Q: What does r²SCAN give for LaMgGeH (P-6m2)?
A: The D_calc is 5.20 g cm⁻³, the signed distance to the hull of all other phases (positive above) is 12 meV/atom and the energy of cohesion is 3.72 eV/atom.